Computed values

Within SevenNet-0+D3(BJ) (machine-learned potential), SrCa<sub>2</sub>In<sub>4</sub>O<sub>9</sub> (space group R32, no. 155) (remark: doubtful: the cell and its end members may not have kept one structure) is found to have a mixing energy relative to Sr<sub>3</sub>In<sub>4</sub>O<sub>9</sub> and Ca<sub>3</sub>In<sub>4</sub>O<sub>9</sub> in the R32 structure of 0.191 meV/atom.